At the r2SCAN with HSE06 band edges level, Pd substituting for In (Pd_In) in tetragonal ordered In0.5Al0.5P in P-4m2 (μi = μi(pure element) for every species) (remark: not checked against measurements) shows a formation energy with the Fermi level at midgap of 1.83 eV and a defect charge state q (EF at midgap) of -1 e.
According to HSE06, Gd on Ta's site in ferroelectric LiTaO3 in R3c (with the pure elements as reservoirs) (remark: a hybrid suits this metal reservoir poorly; the guest's 4f shell is frozen; not checked against measurements) has a formation energy with the Fermi level at midgap of 2.21 eV, a defect charge state q (EF at midgap) of -2 e, a formation energy at the VBM for charge state +4 of 1.07 eV, a formation energy at the VBM for charge state +3 of 1.31 eV, a formation energy at the VBM for charge state +2 of 2.21 eV and a formation energy at the VBM for charge state -2 of 7.64 eV.
At the rev-vdW-DF2 with HSE06 band edges level, Y substituting for Ti (Y_Ti) in rhombohedral BaTiO3 (μi = μi(pure element) for every species) (remark: not checked against measurements) shows a formation energy with the Fermi level at midgap of 0.77 eV and a defect charge state q (EF at midgap) of -1 e.
According to rev-vdW-DF2 with HSE06 band edges, Ba substituting for Zn (Ba_Zn) in ordered inverse spinel Zn2SnO4 in P4_122 (at the 4c position, 4 × O at ⟨d⟩ = 1.99 Å, Δμ = 0 for every species exchanged, relative to its elemental phase) (remark: not converged with the cell's size; not checked against measurements) has a formation energy with the Fermi level at midgap of -1.22 eV and a defect charge state q (EF at midgap) of 0.00 e.
At the rev-vdW-DF2 with HSE06 band edges level, a N interstitial (N_i) in galena (PbS) in Fm-3m (μi = μi(pure element) for every species) (remark: a lower state may be missing; not checked against measurements) shows a formation energy with the Fermi level at midgap of 2.51 eV and a defect charge state q (EF at midgap) of -1 e.
According to rev-vdW-DF2 with HSE06 band edges, Mn on Si's site in HfSiO4 in I41/amd (with the pure elements as reservoirs) (remark: not checked against measurements) has a formation energy with the Fermi level at midgap of 4.69 eV and a defect charge state q (EF at midgap) of 0.00 e.
According to r2SCAN+rVV10 with HSE06 band edges, Bi-site Al in rhombohedral bismuth(III) selenide in R3̄m (μi = μi(pure element) for every species) (remark: not checked against measurements) has a formation energy with the Fermi level at midgap of -0.83 eV and a defect charge state q (EF at midgap) of 0.00 e.
According to HSE06, F substituting for O (F_O) in alpha-NbO2 in I4_1/a (Wyckoff position 16f, coordinated by 3 Nb at 2.08 Å on average, all Δμ = 0) (remark: a lower state may be missing; not checked against measurements) has a formation energy with the Fermi level at midgap of -0.20 eV, a defect charge state q (EF at midgap) of 1 e, a formation energy at the VBM for charge state +1 of -0.95 eV and a formation energy at the VBM for charge state 0 of 0.21 eV.
According to HSE06, Re substituting for Zr (Re_Zr) in ordered Hf0.5Zr0.5O2 in P2_1 (chemically ordered alloy, elemental reservoirs (Δμi = 0 for all species)) (remark: a hybrid suits this metal reservoir poorly; not checked against measurements) has a formation energy with the Fermi level at midgap of 7.51 eV, a defect charge state q (EF at midgap) of 1 e, a formation energy at the VBM for charge state +3 of 1.14 eV, a formation energy at the VBM for charge state +2 of 2.74 eV, a formation energy at the VBM for charge state +1 of 4.64 eV and a formation energy at the VBM for charge state 0 of 7.68 eV.
At the HSE06 level, Pd on Ge's site in alpha-GeSe in Pnma (with the pure elements as reservoirs) (remark: a hybrid suits this metal reservoir poorly; not checked against measurements) shows a formation energy with the Fermi level at midgap of 0.25 eV, a defect charge state q (EF at midgap) of -1 e, a formation energy at the VBM for charge state 0 of 0.32 eV, a formation energy at the VBM for charge state -1 of 0.93 eV and a formation energy at the VBM for charge state -2 of 1.80 eV.
According to rev-vdW-DF2 with HSE06 band edges, Pb on Y's site in rhombohedral YOF in R-3m (with the pure elements as reservoirs) (remark: not checked against measurements) has a formation energy with the Fermi level at midgap of 6.86 eV and a defect charge state q (EF at midgap) of -1 e.
According to HSE06, Pt on Ga's site in luzonite Ga3AlAs4 in P-43m (an ordered alloy, with the pure elements as reservoirs) (remark: a hybrid suits this metal reservoir poorly; not checked against measurements) has a formation energy with the Fermi level at midgap of 1.94 eV, a defect charge state q (EF at midgap) of -1 e, a formation energy at the VBM for charge state +1 of 1.68 eV, a formation energy at the VBM for charge state 0 of 1.97 eV, a formation energy at the VBM for charge state -1 of 2.77 eV and a formation energy at the VBM for charge state -2 of 4.07 eV.
According to HSE06, Ba substituting for Al (Ba_Al) in cubic ordered Ga0.75Al0.25P in P-43m (chemically ordered alloy, elemental reservoirs (Δμi = 0 for all species)) (remark: not checked against measurements) has a formation energy with the Fermi level at midgap of 3.02 eV, a defect charge state q (EF at midgap) of -1 e, a formation energy at the VBM for charge state +1 of 2.90 eV, a formation energy at the VBM for charge state 0 of 3.29 eV and a formation energy at the VBM for charge state -1 of 4.17 eV.
According to rev-vdW-DF2 with HSE06 band edges, substitutional erbium on the germanium site in rutile germania (μi = μi(pure element) for every species) (remark: the guest's 4f shell is frozen; not checked against measurements) has a formation energy with the Fermi level at midgap of -1.22 eV and a defect charge state q (EF at midgap) of -1 e.
According to r2SCAN with HSE06 band edges, Si substituting for In (Si_In) in cubic ordered In0.25Al0.75P in P-43m (chemically ordered alloy, elemental reservoirs (Δμi = 0 for all species)) (remark: not checked against measurements) has a formation energy with the Fermi level at midgap of 0.33 eV and a defect charge state q (EF at midgap) of 1 e.
At the r2SCAN with HSE06 band edges level, Ru substituting for Y (Ru_Y) in cubic Y2O3 (Wyckoff 8a site with 6 O neighbours, mean distance 2.28 Å, under the most favourable growth conditions, Δμ_Ru = 0 eV and Δμ_Y = -6.74 eV relative to the elemental phases) (remark: not checked against measurements) shows a formation energy with the Fermi level at midgap of 1.41 eV.